compound	space group	functional	remark	mixing enthalpy with respect to C2 HfTiGe2Si2 and C2 ZrTiGe2Si2 [meV per atom]
HfZrTi2Ge4Si4	C2	LAK	doubtful: it includes the strain energy of another functional's geometry	0.087